Computed values

GGA-PBEsol predicts that Al5As2P3 in R3m (+1.5% biaxial strain in the (0001) plane) has an energy relative to the unstrained cell of 5.128 meV/atom and a mean in-plane stress, positive in tension of 2.512 GPa. PET-OMat-S (machine-learned potential) gives tetragonal Si1 Zn2 Zr1 in P4/mmm a lowest optical phonon at the zone centre (negative if imaginary) of 115.0 cm⁻¹.